Computed values

We ran r2SCANh on AlInCu<sub>2</sub>S<sub>4</sub> in P-3m1, #164 and found that its calculated band-gap energy is 2.1 eV.
When Mo<sub>2</sub>WTa<sub>2</sub> in Fmmm, #69 (ε<sub>biax</sub> = +3% in the (001) plane, all other strains zero) is calculated with DFT (PBE), the calculated band-gap energy is 0.0 eV.
When ZnSiO<sub>3</sub> in Pmn2<sub>1</sub>, #31 is calculated with hybrid DFT (HSE06), the calculated band-gap energy is 4.4 eV.
We ran PBE0@PBE on AlGaSb<sub>2</sub> in Cm, #8 and found that its calculated band-gap energy is 1.5 eV.